Simulation summary

| Crystal | Symmetry | Method | VRH shear modulus G [GPa] | Modulus of elasticity (Hill average) [GPa] | ω_max(Γ) of the simulation cell [cm⁻¹] | Al5Sb2As3–Ga5Sb2As3 mixing energy (Cm endmembers as reference) [meV/atom] | Poisson's ratio (Hill) | Hardness (Vickers, empirical estimate) [GPa] |
|---|---|---|---|---|---|---|---|---|
| Al3Ga2Sb2As3 | Cm | PET-OMAD-S (machine-learned potential) | 33.24 | 83.84 | 344.8 | -10.36 | 0.261 | 5.019 |